Calculated properties

ScGaN2 [No. 166]
functional: PET-OMAD-S (machine-learned potential)
atomic volume: 10.3 A^3/atom

WMoO6 [No. 6]
functional: HSE06@PBE
theoretical electronic band gap: 3.04 eV

HfNbCN [P3m1], (11-20) surface, 4.6 Å film
functional: PBEsol
vacuum work function: 3.86 eV

LaY2ScO6 [No. 146]
functional: PBE
atomic volume: 14.5 A^3/atom

MgCdHgTe3 [Imm2], (010) surface, 9.2 Å film
functional: HSE06@PBE
conduction band minimum below the vacuum level: 3.74 eV

Nb3CN2 [No. 71], (001) face, d_slab = 9.5 Å
functional: PBE
surface formation energy: 1.75 J/m^2

Co2NiSi6 [Immm], (100) surface, 7.5 Å film
functional: PET-OMAD-S (machine-learned potential)
surface formation energy: 1.84 J/m^2

Ga4As3P [No. 8], neutral P_As (site 3 of 3), 32 atoms per supercell
functional: PBEsol
average outward movement of the atoms coordinating the defect site: -0.059 Å
greatest distance moved by any host atom: 0.077 Å

SrBiSbO6 [No. 149], (11-20) face, d_slab = 8.2 Å
functional: PET-OMat-S (machine-learned potential)
surface formation energy: 1.04 J/m^2

MoReS2Te2 [No. 44], Se_Te (next to 2 Mo and 1 Re), 1 of 8 replaced
functional: PET-OMAD-S (machine-learned potential)
substitution energy: -0.19 eV

PtAl [No. 123], (110) face, d_slab = 6.8 Å
functional: PBE
density of electronic states g(E) within roughly 0.2 eV on either side of the Fermi level: 0.419 states/eV per atom

NaLaZrTiO6 [No. 10]
functional: HSEsol
theoretical electronic band gap: 3.38 eV